Calculations on Fe4PSe3 [P4mm] with r2SCAN+rVV10 yield a volume of 20 Å³/atom.
With DFT (r2SCAN), we obtain for EuPdO2 [P4/mmm] a volume of 14 Å³/atom.